First-principles data

Crystal; Symmetry; Functional; Remark; Magnetic moment per atom [μB per atom]
niobium molybdenum carbide (Nb5MoC6); Cmcm; r2SCAN meta-GGA; -; 0.00
hafnium telluride (Hf8Te7); I4mm; r2SCAN+D4; the magnetic order is undecided; 0.05